Calculated properties

rhombohedral zirconium ditelluride (R-3m), uniaxial strain ∥ [11-20]: +2.4% / rVV10 (remark: without LO-TO splitting) / highest Γ-point phonon frequency 197 1/cm
tetragonal aluminum arsenide (P42/mnm) / DD-r2SCANH / calculated band gap 2.29 eV; vs lab value: AlAs (zincblende, F-43m): band gap 2.15 eV (300 K, indirect)